r2SCAN + spin-orbit coupling gives holes in C3H11AlOSi in C2/c (remark: The holes are so heavy that they may hop rather than move in bands, which the calculation assumes) a (PF/τ)_max (300 K) of 7.9 ×10¹⁰ W/(m K² s), a (PF/τ)_max (600 K) of 11 ×10¹⁰ W/(m K² s) and a (PF/τ)_max (900 K) of 12 ×10¹⁰ W/(m K² s).